{"formula": "stibnite (diantimony trisulfide)", "lab value": "band gap = 1.72 eV (stibnite)", "xc": "revTPSS", "computed E_gap [eV]": 1.40}
{"formula": "cubic scandium sesquioxide", "case": "Mo interstitial defect (Mo_i)", "xc": "r²SCAN with HSE06 band edges", "remark": "further charges may be stable", "trap level Et − Ev (3+/2+) [eV]": 2.89, "trap depth Ec − Et (3+/2+) [eV]": 2.81, "trap level Et − Ev (2+/+) [eV]": 2.90, "trap depth Ec − Et (2+/+) [eV]": 2.80}
{"formula": "trigonal Mo1 S3 Se1 W1", "sg": "P3m1", "case": "hole-type charge carriers", "xc": "HSE06 + spin-orbit coupling", "(PF/τ)_max (600 K, abs(S) ≥ 100 μV/K) [×10¹⁰ W/(m K² s)]": 11}
{"formula": "triclinic Ag2RhV2Se6 (silver rhodium vanadium selenide)", "sg": "P-1", "xc": "r2SCAN", "effective electron mass at 19° to the a direction [m_0]": 1.6, "electron effective mass at 13° from [1−10] [m_0]": 2.1, "electron effective mass at 7° from the normal to the ab plane [m_0]": 6.0}
{"formula": "VSe2/monolayer BiOI", "xc": "r²SCAN+rVV10 with HSE06 band edges", "remark": "this method failed a lab check: a barrier's change between two contacts, against spectra", "Schottky barrier height for electrons [eV]": 0.27}
{"formula": "Mn3In2O8", "sg": "P-1", "xc": "r²SCAN+U", "net spin moment [μB/atom]": 0.23}
{"formula": "NaTeF6", "sg": "P312", "xc": "r2SCAN", "electron effective mass [m_0]": 7.40}
{"formula": "orthorhombic Mo-Fe-Pt compound MoFe3Pt4", "sg": "Pmma", "xc": "r²SCAN + spin-orbit coupling", "anisotropy constant K [MJ/m³]": 1.24, "MAE [meV per magnetic atom]": 0.29, "anisotropy field Ba [T]": 3.2, "κ (magnetic hardness)": 1.29, "theoretical maximum energy product [kJ/m³]": 187}